Calculated properties

When FeSeS [Pbca, orthorhombic] is calculated with r2SCAN+rVV10, the computed band gap is 1.1 eV.
We ran DFT-HSE06 on GeSi2As [R-3m] and found that its computed band gap is 0.6 eV.
When Sc2AsSe [R-3m, rhombohedral] (spin-orbit: if heavy) is calculated with phonons alone in r2SCAN, at 300 K, the ρph(300 K) from r2SCAN with any SOC correction is 18.95 μΩ-cm and the r2SCAN electron mean free path at 300 K, including any spin-orbit correction is 8.2 nm.
We ran DFT-r2SCAN on SnScS3 [R-3, rhombohedral] and found that its magnetization M is 0.0 μ_B/atom.
We ran DFT-HSE06 on orthorhombic perovskite VScO3 and found that its cell volume per atom is 10 Å^3/atom.
When HfTe5 [Cmcm] is calculated with HSE06 with spin-orbit coupling, the energy gap Eg from HSE06 with spin-orbit interaction is 0.00 eV and the HSE06 topological band gap is 0.00 eV.
When VBe2N3 [Cmc2_1, orthorhombic] is calculated with DFT-r2SCAN, the cell volume per atom is 9 Å^3/atom.
When Y4SiSe3 [Pm-3m, cubic] (spin-orbit: if heavy) is calculated with phonons alone in r2SCAN, at 300 K, the ρph(300 K) from r2SCAN with any SOC correction is 25.70 μΩ-cm and the r2SCAN electron mean free path at 300 K, including any spin-orbit correction is 8.0 nm.
When LaTe3 [Cmcm] is calculated with r2SCAN+rVV10, the bulk modulus is 42 GPa.
When Ga4ZnAs4S [R3m, rhombohedral] is calculated with DFT-HSE06, the a-axis lattice thermal conductivity at 300 K (BTE, HSE06) is 22.03 W/(m K), the κph,b (300 K, HSE06 BTE) is 22.03 W/(m K), the lattice part of the thermal conductivity parallel to c at 300 K (Boltzmann transport theory, HSE06 hybrid DFT) is 16.83 W/(m K), the phonon mean free path at which the normalized cumulative κL reaches 0.5 (BTE with HSE06, T = 300 K) is 222.2 nm, the mean lattice contribution to the thermal conductivity at 300 K with all elements monoisotopic (Boltzmann equation, HSE06) is 20.66 W/(m K) and the 4ph share of the total scattering rate of heat-carrying phonons at 300 K (HSE06 phonon BTE) is 9.1 %.
When TiRe5O18 [P-3m1] is calculated with DFT-r2SCAN, the theoretical density is 6.63 g/cc, the energy relative to competing phases is 20 meV atom⁻¹, the crystal binding energy relative to isolated atoms is 5.79 eV/atom and the density of states at the Fermi level is 0.18 per eV per atom.
When Ta2Tc5Ge2 [I4/mmm] is calculated with DFT-r2SCAN, the cell volume per atom is 15 Å^3/atom.
When Cs2Pd [Fm-3m] is calculated with DFT-PBEsol, the enthalpy of formation is 0.1 eV/atom.
We ran DFT-r2SCAN on the (100) surface plane of Co2MnScSi2 [P2_1/m, monoclinic] and found that its surface energy γ is 2.1 J m-2.
When TiZr5Hf6Ba12O36 [P4/mmm, tetragonal] is calculated with DFT-r2SCAN, the enthalpy of formation is -3.6 eV/atom.
We ran DFT-r2SCAN on the (210) surface plane of SrIn2O4 (strontium indate) [Fd-3m, cubic] (remark: may be polar) and found that its surface energy γ is 1.3 J m-2.